| Formula | System | Functional | Remark | Result |
|---|---|---|---|---|
| α-cristobalite SiO2(101) surface with 4.9 single silanols/nm² | etch step (*O)2TiF2 + HF(g) → (*O)TiF3 + *OH (HF breaking the Ti-O back bond; once the site has reacted with 1 HF; Ti in place of the reacting Si atom; the site also has a dative bond to *OH), 1.63 nm² cell | transition-state theory on rev-vdW-DF2//r2SCAN+rVV10 | r2SCAN+rVV10 missed its lab check on barriers | log10 of the rate of crossing the barrier in s⁻¹ (from the gas at 1 Torr, per free site, 250 °C) 3.4; log10 of the rate of crossing the barrier in s⁻¹ (from the gas at 1 Torr, per free site, 600 °C) 3.0; log10 of the rate constant of crossing the barrier in s⁻¹ (from the adsorbed state, 25 °C) 4.1; log10 of the rate constant of crossing the barrier in s⁻¹ (from the adsorbed state, 250 °C) 7.7; log10 of the rate constant of crossing the barrier in s⁻¹ (from the adsorbed state, 600 °C) 9.7 |
| otherwise H-covered 4H-SiC(0001) with bilayer steps | reaction SiCl2(g) + CH3* → CH2(SiHCl2)* (insertion in a surface bond) at a surface C atom at a step's edge, a neighbouring C bears H, 2.62 nm² cell | transition-state theory on HSE06-D3(BJ)//r2SCAN+rVV10 | not checked against measurements | log10 of the rate of crossing the barrier in s⁻¹ (from the gas at 1 Torr, per free site, 1100 °C) -3.9; log10 of the rate of crossing the barrier in s⁻¹ (from the gas at 1 Torr, per free site, 1350 °C) -2.9; log10 of the rate of crossing the barrier in s⁻¹ (from the gas at 1 Torr, per free site, 1600 °C) -2.1; log10 of the rate constant of crossing the barrier in s⁻¹ (from the adsorbed state, 1100 °C) 4.9; log10 of the rate constant of crossing the barrier in s⁻¹ (from the adsorbed state, 1350 °C) 6.1; log10 of the rate constant of crossing the barrier in s⁻¹ (from the adsorbed state, 1600 °C) 7.0 |
| Si(110), with one H on each top Si atom | etch step (*Si)(*SiH)2Si(OH) + H2O(g) → (*SiH)2Si(OH)2 + *SiH (H2O breaking the Si-Si back bond), 1.25 nm² cell | transition-state theory on HSE06-D3(BJ)//r2SCAN+rVV10 | r2SCAN+rVV10 missed its lab check on barriers | log10 of the rate of crossing the barrier in s⁻¹ (from the gas at 1 Torr, per free site, 25 °C) -16.9; log10 of the rate of crossing the barrier in s⁻¹ (from the gas at 1 Torr, per free site, 250 °C) -8.5; log10 of the rate of crossing the barrier in s⁻¹ (from the gas at 1 Torr, per free site, 600 °C) -4.0; log10 of the rate constant of crossing the barrier in s⁻¹ (from the adsorbed state, 25 °C) -12.5; log10 of the rate constant of crossing the barrier in s⁻¹ (from the adsorbed state, 250 °C) -2.0; log10 of the rate constant of crossing the barrier in s⁻¹ (from the adsorbed state, 600 °C) 3.6 |
| Si0.5Ge0.5(001)-(2×1):H, with the reaction site excluded from the H coverage | reaction SiHCl3(g) → SiHCl2* + Cl* (dissociative adsorption) at the two atoms of one dimer (bare Si and bare Si), 2.46 nm² cell | transition-state theory on ωB97M-V//r2SCAN+rVV10 | r2SCAN+rVV10 missed its lab check on barriers; one random arrangement of the alloy | log10 of the rate of crossing the barrier in s⁻¹ (from the gas at 1 Torr, per free site, 400 °C) 2.5; log10 of the rate of crossing the barrier in s⁻¹ (from the gas at 1 Torr, per free site, 600 °C) 2.3; log10 of the rate of crossing the barrier in s⁻¹ (from the gas at 1 Torr, per free site, 800 °C) 2.2; log10 of the rate of crossing the barrier in s⁻¹ (from the gas at 1 Torr, per free site, 1000 °C) 2.1; log10 of the rate constant of crossing the barrier in s⁻¹ (from the adsorbed state, 400 °C) 9.9; log10 of the rate constant of crossing the barrier in s⁻¹ (from the adsorbed state, 600 °C) 10.3 |
| β-Si3N4(0001) slab capped with 6.0 OH/nm² and 6.0 NH/nm² | etch step (*N)2(*NH)Si(OH) + HCl(g) → (*N)2(*NH)SiCl + H2O(g) (HCl replacing OH), 1.50 nm² cell | transition-state theory on HSE06-D3(BJ)//r2SCAN+rVV10 with a ωB97M-V cluster correction | r2SCAN+rVV10 missed its lab check on barriers; a lower path may exist; the surface is metastable, as it has a lower form | log10 of the rate of crossing the barrier in s⁻¹ (from the gas at 1 Torr, per free site, 25 °C) -25.9; log10 of the rate of crossing the barrier in s⁻¹ (from the gas at 1 Torr, per free site, 250 °C) -13.7; log10 of the rate of crossing the barrier in s⁻¹ (from the gas at 1 Torr, per free site, 600 °C) -7.2; log10 of the rate constant of crossing the barrier in s⁻¹ (from the adsorbed state, 25 °C) -20.5; log10 of the rate constant of crossing the barrier in s⁻¹ (from the adsorbed state, 250 °C) -6.4; log10 of the rate constant of crossing the barrier in s⁻¹ (from the adsorbed state, 600 °C) 1.1 |
| clean Pt(111) | etch step HF(g) → F (on 1 Pt) + H (on 1 Pt) (HF breaking its H-F bond), 1.07 nm² cell | transition-state theory on r2SCAN+rVV10 | not checked against measurements; its electronic state is in doubt | log10 of the rate of crossing the barrier in s⁻¹ (from the gas at 1 Torr, per free site, 25 °C) -3.9; log10 of the rate of crossing the barrier in s⁻¹ (from the gas at 1 Torr, per free site, 250 °C) -1.0; log10 of the rate of crossing the barrier in s⁻¹ (from the gas at 1 Torr, per free site, 600 °C) 0.7; log10 of the rate constant of crossing the barrier in s⁻¹ (from the adsorbed state, 25 °C) 0.8; log10 of the rate constant of crossing the barrier in s⁻¹ (from the adsorbed state, 250 °C) 5.2 |
| otherwise H-covered Ge(001)-2×1 | reaction B(CH3)3(g) → B(CH3)2* + CH3* (dissociative adsorption) at the two atoms of one dimer (bare Ge and bare Ge), 2.56 nm² cell | transition-state theory on HSE06-D3(BJ)//r2SCAN+rVV10 with a ωB97M-V cluster correction | r2SCAN+rVV10 missed its lab check on barriers | log10 of the rate of crossing the barrier in s⁻¹ (from the gas at 1 Torr, per free site, 300 °C) -0.8; log10 of the rate of crossing the barrier in s⁻¹ (from the gas at 1 Torr, per free site, 400 °C) -0.7; log10 of the rate of crossing the barrier in s⁻¹ (from the gas at 1 Torr, per free site, 500 °C) -0.6; log10 of the rate constant of crossing the barrier in s⁻¹ (from the adsorbed state, 300 °C) 5.8; log10 of the rate constant of crossing the barrier in s⁻¹ (from the adsorbed state, 400 °C) 6.5; log10 of the rate constant of crossing the barrier in s⁻¹ (from the adsorbed state, 500 °C) 7.0 |